Task: estimate the HSE06+D3 result for cubic carbon diselenide (CSe2) (space group Pa-3, #205) (at 3 GPa).
Answer: enthalpy difference with respect to the P42/mnm structure -12.10 meV atom⁻¹